{"formula": "tetragonal K2MgCdSb2", "sg": "P-4m2", "xc": "r2SCAN+rVV10", "bulk modulus K [GPa]": 27}
{"formula": "InAlF6", "sg": "P-31c", "xc": "r2SCAN", "bulk modulus K [GPa]": 47}
{"formula": "LaCoIr", "sg": "C2/m", "xc": "r2SCAN", "bulk modulus K [GPa]": 129}
{"formula": "monoclinic Mg2WMoO6", "sg": "P21/c", "xc": "r2SCAN+U", "bulk modulus K [GPa]": 192}
{"formula": "rhombohedral Y8CAs3Te4", "sg": "R-3m", "xc": "r2SCAN+rVV10", "bulk modulus K [GPa]": 78}
{"formula": "tetragonal YbCo2Ge2", "sg": "I4/mmm", "xc": "r2SCAN", "bulk modulus K [GPa]": 100}
{"formula": "hexagonal Ta3AsS3", "sg": "P63/m", "xc": "r2SCAN", "bulk modulus K [GPa]": 105}
{"formula": "tetragonal Ti2Pt2GaSb", "sg": "I-42d", "xc": "r2SCAN", "bulk modulus K [GPa]": 153}
{"formula": "Zr6GaAl", "sg": "P-6m2", "xc": "r2SCAN", "bulk modulus K [GPa]": 102}
{"formula": "L21 ScPd2Ga", "xc": "r2SCAN", "bulk modulus K [GPa]": 142}
{"formula": "orthorhombic YB2C", "sg": "Pbam", "xc": "r2SCAN", "bulk modulus K [GPa]": 185}
{"formula": "orthorhombic Mg14FeAlO16", "sg": "Pmmm", "xc": "r2SCAN+U", "bulk modulus K [GPa]": 167}
{"formula": "hexagonal Ti6Sb2P", "sg": "P-62m", "xc": "r2SCAN", "bulk modulus K [GPa]": 131}
{"formula": "orthorhombic BaMn3(PO4)3", "sg": "Imma", "xc": "r2SCAN+U", "bulk modulus K [GPa]": 104}
{"formula": "cubic PdGe2", "sg": "Fm-3m", "xc": "r2SCAN", "bulk modulus K [GPa]": 111}
{"formula": "tetragonal Pd4CuGaP", "sg": "P4/mmm", "xc": "r2SCAN", "bulk modulus K [GPa]": 174}
{"formula": "tetragonal CuSbAs2", "sg": "I-42d", "xc": "r2SCAN+rVV10", "bulk modulus K [GPa]": 70}
{"formula": "orthorhombic CsP7", "sg": "Pbcm", "xc": "r2SCAN+rVV10", "bulk modulus K [GPa]": 19}
{"formula": "ZrAl2Si", "sg": "I4/mmm", "xc": "r2SCAN", "bulk modulus K [GPa]": 118}
{"formula": "ZnCoP2O7", "sg": "P21/c", "xc": "r2SCAN+U", "bulk modulus K [GPa]": 130}
{"formula": "tetragonal NbIr", "sg": "P4/mmm", "measured": "bulk modulus = 301 GPa (CuAu type)", "xc": "r2SCAN", "bulk modulus K [GPa]": 276}
{"formula": "SmIrIn2", "sg": "Cmcm", "xc": "r2SCAN", "bulk modulus K [GPa]": 100}
{"formula": "rhombohedral MgGe2", "sg": "R-3m", "xc": "r2SCAN", "bulk modulus K [GPa]": 59}
{"formula": "rhombohedral Nb2W3Mo2", "sg": "R-3m", "xc": "r2SCAN", "bulk modulus K [GPa]": 265}